Computed values

intermetallic Zr3PdZn2 in P4/mmm, neutral vacancy on the Pd sublattice, 24-atom cell / r²SCAN / mean outward relaxation of the nearest neighbours around the defect: -0.057 Å / greatest distance moved by any host atom: 0.057 Å